[DFT (r2SCAN)] a-GaZnO (Ga:Zn = 2:1), O atom (bonded to 2 Ga and 1 Zn; 2.88 Å from the defect) at interstitial H (charge -1; as H on metal; nearest metals Ga at 1.6 Å, Ga at 2.7 Å, Zn at 2.8 Å, Zn at 3.0 Å and Ga at 3.0 Å) (remark: not checked against measurements; a learned potential made the glass; usually not the lowest form at this charge; includes a lasting rearrangement of the glass; without the cell's charged background, about 0.2 eV higher per unit of positive charge; with the core hole its sign may differ): initial-state O 1s core-level binding energy shift relative to the O average in the defect-free film = -0.30 eV, initial-state ΔBE(O 1s) vs. the same atom without the defect = 0.11 eV
[rev-vdW-DF2] clean GaN(10-10) surface, ordered monolayer of the phosphonic acid C12H27O3P (R-PO(OH)2 → RPO3H* + H*, R = dodecyl, H* on a surface anion), 2.43 molecules per nm², 2 per cell (remark: this kind of calculation missed its lab check; such changes were mostly too negative; protons moved, so the layer isn't quite the equation's product): surface-dipole contribution to the work function change on coating (vacuum-level step, no band bending) = 0.60 eV
[RPBE at r2SCAN's lattice] ferroelectric orthorhombic hafnium dioxide, Y–C defect pair (Y_Hf–C_O), charge +1, at a 3-fold site of O, C1 symmetry, local vibrational mode: the only one (remark: its lab check passed, but had no case like this): harmonic vibrational frequency = 929 cm^-1
[harmonic transition-state theory on optB88-vdW//rev-vdW-DF2] Al(C2H5)3* → Al(C2H5)2* + C2H5* on the (111) face of Al3Sc, Al/Sc-terminated, with 2.5 acac nm⁻² preadsorbed, 2.03 nm² cell, acac: acetylacetonate (remark: the same calculation in rev-vdW-DF2 missed its lab check on clean surfaces' barriers; the layer rearranges into a higher form than its reference, and a lower one may exist; any barrier to entering the layer is left out; may be too fast, as any rise to the separated fragments isn't counted): log10 γ (reaction probability per gas-phase collision with the surface, no blocking by the layer, 300 °C) = -0.2
[HSE06 ΔSCF on r2SCAN geometries] amorphous In-Ga-Zn oxide (In:Ga:Zn = 10:1:1), metal with a share of the trapped electrons at an O vacancy (charge 0) (remark: not checked against measurements; a learned potential made the glass; some sites may ionize in a larger cell; some sites include a lasting rearrangement of the glass): In 3d BE shift vs. the defect-free film's In mean (average of the 11 sites with 5 O as bonded neighbors) = -0.32 eV
[rev-vdW-DF2] reaction Rh(Cp)* + O* → Rh* + cyclo[CH(O)CHCHCHCH]* on Rh(100): TS Rh···C distance (bond cleavage) = 2.15 Å, TS C···O distance (bond formation) = 1.88 Å, magnitude of the imaginary frequency at the transition state in the rigid-slab approximation = 435 cm^-1, q_Bader(ads) at the TS = -0.76 e, zero-point energy contribution to the forward activation barrier = -0.10 eV
[r2SCAN ΔSCF on r2SCAN+rVV10 geometries] adsorbate-free Cu (100) facet, F atom (bonded to 2 Cu of the surface; F-surface Cu 2.01 Å) of reacted SF6 (split into F3S (with no bond to the surface) and 3 × F (on Cu)), coverage 0.99 per nm² (remark: not checked against measurements; other products may be lower): BE(F 1s) + Φ(adsorbate-free surface) − BE(F 1s, F bonded to S in SF6 gas) = -7.26 eV, F 1s BE shift, initial-state part (adsorbate-free surface WF added, reference: F bonded to S in gas-phase SF6) = -3.08 eV, F 1s BE shift due to final-state effects, referenced to F bound to S in SF6 vapor (WF of the adsorbate-free surface added to the BE) = -4.18 eV
[LAK on r2SCAN geometries] a-GaZnO (Ga:Zn = 1:5), O atom (bonded to 1 Ga and 2 Zn; to 1 Ga and 3 Zn without the defect; 2.87 Å from the defect) at an O vacancy (charge 0; the missing O was bonded to 1 Ga and 2 Zn; nearest metals Zn at 1.6 Å, Zn at 1.6 Å, Ga at 1.6 Å, Zn at 3.2 Å and Zn at 3.4 Å) (remark: such values missed their lab check; a learned potential made the glass; the sign means little, as η is near 1): electric quadrupole coupling constant C_Q of the O-17 nucleus = 4.33 MHz
[LAK on r2SCAN geometries] a-InZnO (In:Zn = 1:1), O atom (bonded to 2 In and 2 Zn; 3.27 Å from the defect) at an O vacancy holding one H (charge +1; as H on metal; the missing O was bonded to 1 In and 2 Zn; nearest metals Zn at 1.7 Å, Zn at 1.9 Å, In at 2.2 Å, Zn at 3.3 Å and Zn at 3.5 Å) (remark: such values missed their lab check; a learned potential made the glass): electric quadrupole coupling constant C_Q of the O-17 nucleus = -1.62 MHz
[rev-vdW-DF2] TaCl5 on Al-terminated Al3Ta(110) with 3.6 preadsorbed CH3CH(CH2)CH3 per nm², 1.4 nm² cell (remark: this method missed its lab check on clean surfaces; the layer rearranges into a higher form than its reference, and a lower one may exist): adsorption energy, with more negative values meaning stronger binding = -0.45 eV, adsorption energy difference from the bare surface (positive if weaker) = 1.85 eV
[r2SCAN+rVV10//rev-vdW-DF2] HCN adsorbed on (110)-oriented, Al/Ir-terminated IrAl after predeposition of 15.6 Al atoms per nm², 1.02 nm² cell (remark: the same calculation in rev-vdW-DF2 missed its lab check on clean surfaces): adsorption energy, with more negative values meaning stronger binding = -1.97 eV, adsorption energy difference from the bare surface (positive if weaker) = -0.42 eV
[r2SCAN+rVV10] I adsorbed on clean Ge(100)-p(2×2) with tilted dimers, 6.3 atoms/nm², reaction 1/2 I2(g) → I(surface), 1.28 nm² cell (remark: this method missed its lab check on metals): average ΔE of reaction over the coverage range from zero to the present coverage = -1.60 eV, average reaction energy from 4.7 per nm² to this coverage = -1.47 eV
[DFT (r2SCAN)] P at the Σ5 (210)[001] symmetric tilt grain boundary in bcc W, one solute atom per 0.90 nm² (remark: not checked against measurements; may depend strongly on the coverage): FS segregation energy with the solute staying at the site exposed by cleavage, substitutional site in bulk W as zero (negative = bound) = -4.49 eV
[HSE06-D3(BJ)//r2SCAN+rVV10] clean AlN (10-10), reaction Al(CH3)3(g) → Al(CH3)2* + CH3* (dissociative adsorption; Al(CH3)2 goes to the N atom and CH3 to the Al atom) at two top atoms that face each other across a trough (bare Al and bare N), 1.23 nm² cell (remark: not checked against measurements): energy of adsorption before reaction, with negative values for bound states = -3.25 eV, product energy referenced to the separated reactants = -3.62 eV
[RPBE] substitutional P on Al sites at the IrAl(110)/TaN(0001) interface (WC-type TaN, Ta-terminated), one solute atom per 1.14 nm², matched at 9:16 surface cells, rotated by 5.9°, TaN strained by -0.4% and -4.2% (remark: not checked against measurements; an idealized interface, with no sites tried inside the TaN): E_seg,min (from a substitutional site in bulk IrAl, negative if bound) = -1.81 eV
[DFT (r2SCAN)] Ru2Al3 (I4/mmm), He migration by the interstitial mechanism, at the highest saddle for diffusion within the (001) plane, He next to 2 Al (remark: rough, from a coarse k-mesh): relaxation volume = 8.6 Å3
[LAK on r2SCAN geometries] Bi-doped GaN (P63mc, 1.39% of N sites substituted, 6.1×10²⁰ cm⁻³), periodic array of neutral dopants, at the undoped r2SCAN lattice, no spin-orbit coupling (remark: not checked against measurements): free carriers per dopant in the host bands = 0.00
[r2SCAN+rVV10] β-Si3N4(0001) surface terminated with 6.0 NH2 and 6.0 NH per nm², band of the Si-N stretch of NH2 bonded to Si (mixed with the motion of the slab's own bonds; one mode per cell) at the reacting site before the step N-H* + SiCl4 → N-SiCl3* + HCl, 1.5 nm² cell (remark: such values missed their lab check in r2SCAN+rVV10): harmonic frequency = 839 cm^-1, harmonic band position after H → D exchange = 798 cm^-1
[ωB97M-V//ωB97X-D3(BJ)] reactant complex of the gas-phase protolysis MoH2Cp2 + CH3CH2OH → MoH(CH3CH2O)Cp2 + H2, singlet (remark: not checked against measurements): H − H(separated reactants) at 298 K = -30.7 kJ mol⁻¹
[optB88-vdW//rev-vdW-DF2] the reaction Si3H8* → SiH3SiH2* + SiH3* on Si-terminated TaSi2(10-12) precovered with 15.7 F per nm², 1.53 nm² cell (remark: the same calculation in rev-vdW-DF2 missed its lab check on clean surfaces' barriers; the surface itself rearranges; the layer rearranges into a lower form than its reference; an adsorbed state may be short-lived; the layer has a lower arrangement that the search missed; counts from the reactant's rearranged layer; the search may have missed a lower arrangement of the layer; may include a further rebuilding of the surface; no saddle, and the path may rise further): energy of the highest point on the proposed reaction path with respect to the isolated adsorbed products = 3.26 eV
[G0W0@ωB97X-D3(BJ)//ωB97X-D3(BJ)] gaseous InMe2(CF3), name: dimethyl(trifluoromethyl)indium (remark: not checked against measurements): binding energy of occupied level 2 counted down from the HOMO, degenerate levels counted once = 10.2 eV, binding energy of occupied level 3 counted down from the HOMO, degenerate levels counted once = 13.5 eV, binding energy of occupied level 4 counted down from the HOMO, degenerate levels counted once = 14.2 eV, binding energy of occupied level 5 counted down from the HOMO, degenerate levels counted once = 14.3 eV, binding energy of occupied level 6 counted down from the HOMO, degenerate levels counted once = 14.4 eV, binding energy of occupied level 7 counted down from the HOMO, degenerate levels counted once = 14.9 eV
[r2SCAN ΔSCF on r2SCAN+rVV10 geometries] adsorbate-free Ta (110) facet, B atom (in B2H4; bonded to 2 H and B, and to 3 Ta of the surface; one of 2 alike) of reacted B2H6 (split into 2 × BH2 (on Ta) and 2 × H (on Ta)), coverage 0.81 per nm² (remark: not checked against measurements; other products may be lower): B 1s CLS (reference: B bonded to 4 H and B in B2H6 gas, adsorbate-free surface WF added) = -4.24 eV, B 1s XPS shift, initial-state part (ref. B bonded to 4 H and 1 B in B2H6 gas, Φ of adsorbate-free surface added) = -0.19 eV, core-hole relaxation part of the work-function-corrected ΔE_B(B 1s) w.r.t. B attached to 4 H and B in gas-phase B2H6 (adsorbate-free surface's φ added) = -4.05 eV
[ωB97M-V/SMD//B3LYP-D4] Si-N bond breaking by H2O (aqueous, Si3N4 cluster model SiF3-NHSiF3), 3 further explicit waters, in pure water, associative path (remark: this method missed its lab check): electronic energy change from the isolated reactants to intermediate 3 (adduct) = -61.7 kJ mol⁻¹, TS4 electronic energy relative to infinitely separated reactants (Si-N bond scission) = -53.6 kJ mol⁻¹, relative electronic energy of the product complex (separated reactants set to zero) = -84.8 kJ mol⁻¹
[HSE06 on r2SCAN geometries] amorphous In-Zn oxide (In:Zn = 1:5), Zn atom (neighbours O at 1.93, 2.02 and 2.02 Å; H at 1.67 Å; nearest metal Zn at 2.70 Å; 1.67 Å from the defect) at an O vacancy holding one H (charge 0; as H on metal; the missing O was bonded to 2 In and 1 Zn; nearest metals Zn at 2.0 Å, In at 2.1 Å, In at 2.6 Å, Zn at 2.8 Å and Zn at 3.0 Å) (remark: a learned potential made the glass; it may ionize in a larger cell; this form is never the stable one in HSE06): l = 0 component of the spin population in the atom's PAW augmentation sphere = 0.022 electrons, p contribution to the atom's net spin in its projector augmented-wave (PAW) sphere = 0.023 electrons, d-orbital spin population in the atom's PAW sphere = 0.005 electrons
[LAK on r2SCAN geometries] a-GaZnO (Ga:Zn = 1:1), O atom (bonded to 2 Ga and 1 Zn; 2.74 Å from the defect) at an O vacancy (charge +2; the missing O was bonded to 2 Ga and 1 Zn; nearest metals Ga at 2.7 Å, Ga at 3.2 Å, Ga at 3.3 Å, Zn at 3.4 Å and Ga at 3.5 Å) (remark: such values missed their lab check; a learned potential made the glass; includes a lasting rearrangement of the glass): electric quadrupole coupling constant C_Q of the O-17 nucleus = 4.49 MHz
[ωB97X-D3(BJ)] homogeneous gas reaction AlH(CH3)2 + SiHCl → AlH(SiHClCH3)(CH3) (bond insertion) (remark: an atom bridges the metal and another atom in the product): Hirshfeld partial charge on Al in the reaction product = 0.35 e, Hirshfeld partial charge on Si in the reaction product = 0.20 e
[RPBE//rev-vdW-DF2] reaction RuCl2(CO)3* → RuCl2(CO)2* + CO* on Ru/Si-terminated CsCl-type RuSi(110) precovered with 5.1 Cl per nm², 0.97 nm² cell (remark: the surface itself rearranges; an adsorbed state may be short-lived; the saddle has no imaginary mode on a rigid slab; the layer rearranges into a higher form than its reference, and a lower one may exist; the reactant is unbound in this method, so this means little): transition-state energy relative to the adsorbed reactant = 0.60 eV
[ωB97X-D3(BJ)] protonolysis reaction WOCl4(g) + CH3CH2OH(g) → WO(CH3CH2O)Cl3(g) + HCl(g): reaction entropy change ΔS at 298 K and a pressure of 1 bar = -17.1 J/(mol K), change in zero-point energy on reaction = -9.3 kJ mol⁻¹
[PBEsol ΔSCF on r2SCAN geometries] cubic boron arsenide, C–C defect pair (C_As–C_As), charge 0, atom: C with 4 B at 1.59 to 1.79 Å, part of the defect (remark: such values missed their lab check; one k-point can split like atoms by about 0.3 eV): C 1s core-level shift with respect to C_As in the -1 charge state = 0.50 eV
[hybrid DFT (HSE06)] β-gallia, Li–Be defect pair (Li_Ga–Be_Ga), charge 0, spin 1/2, on the Ga site with 4 O at a mean 1.84 Å and the Ga site with 4 O at a mean 1.84 Å, about C1 symmetry, nucleus: Be with 3 O at 1.61 to 1.65 Å, part of the defect, 3.09 Å from the atom with the most spin: ⁹Be hyperfine eigenvalue with the smallest magnitude = 0.50 MHz, principal ⁹Be hyperfine coupling of middle magnitude = 2.34 MHz, ⁹Be hyperfine eigenvalue with the largest magnitude = 2.89 MHz
[harmonic transition-state theory on optB88-vdW//rev-vdW-DF2] SiH3N(CH3)2* → SiH2N(CH3)2* + H* on Co/Si-terminated CoSi(100) with 0.6 iPr-dad per nm², 1.56 nm² cell, iPr-dad: 1,4-diisopropyl-1,4-diazabutadiene (remark: the same calculation in rev-vdW-DF2 missed its lab check on clean surfaces' barriers; it may split as it lands; may be too fast, as any rise to the separated fragments isn't counted): lg(k_fwd/s⁻¹) at 200 °C = 13.0, lg(k_fwd/s⁻¹) at 300 °C = 13.1, lg(k_fwd/s⁻¹) at 400 °C = 13.1
[HSE06 on r2SCAN+rVV10 geometries] HfO2 in the polar orthorhombic Pca2_1 structure with La replacing 6.25% of the cations and O vacancies on 1.56% (compensating) and 1.56% (uncompensated) of the O sites, stress-free, one quasi-random Hf30La2O62 cell, uniform polarization reversal with the polar and spacer layers swapping roles (remark: an electronic state is unsure): computed bandgap energy (at the transition state) = 1.74 eV